Calculated properties

[r2SCAN] InGaZnO4 with an amorphous structure, Ga atom (bonded to 4 O at 1.77 to 1.89 Å), quenched, defect-free, sample ID 8 (remark: such values missed their lab check; a learned potential made the glass): quadrupole coupling C_Q of ⁷¹Ga = -27.6 MHz, field-gradient asymmetry η = 0.09
[HSE06 on r²SCAN geometries] non-crystalline In–Ga–Zn oxide with [In]:[Ga]:[Zn] = 1:4:1, Ga atom (bonded to 6 O at 1.92 to 2.07 Å), quenched, defect-free, sample ID 1 (remark: such values missed their lab check; a learned potential made the glass): quadrupole coupling C_Q of ⁷¹Ga = -9.9 MHz
[LAK on r²SCAN geometries] non-crystalline In–Ga–Zn oxide with [In]:[Ga]:[Zn] = 1:3:2, Ga atom (bonded to 4 O; 2.39 Å from the defect) at interstitial H (charge -1; as H on metal; nearest metals Ga at 1.6 Å, Ga at 2.4 Å, Zn at 2.4 Å, Ga at 2.8 Å and Zn at 2.9 Å) (remark: such values missed their lab check; a learned potential made the glass; usually not the lowest form at this charge; includes a lasting rearrangement of the glass): quadrupole coupling C_Q of ⁷¹Ga = 22.0 MHz
[r2SCAN] amorphous Ga-Zn oxide (Ga:Zn = 5:1), Ga atom (bonded to 5 O; 2.52 Å from the defect) at interstitial H (charge +1; as a hydroxyl; nearest metals Ga at 2.5 Å, Ga at 2.5 Å, Zn at 2.5 Å, Zn at 2.5 Å and Ga at 2.6 Å) (remark: such values missed their lab check; a learned potential made the glass; includes a lasting rearrangement of the glass): quadrupole coupling C_Q of ⁷¹Ga = -23.8 MHz, field-gradient asymmetry η = 0.71